Computed values

We ran GGA-PBE on NaLiO (No. 216) (remark: doubtful: the cell and its end members may not have kept one structure) and found that its alloy formation enthalpy from the Fm-3m parent compounds Li2O and Na2O is 141.0 meV/atom.